Q: What does r2SCAN give for Zr4FeN2 (space group Cmcm)?
A: The nearest-neighbour bond length d(Zr–N) is 2.25 angstrom and the nearest-neighbour bond length d(Zr–Fe) is 2.55 angstrom.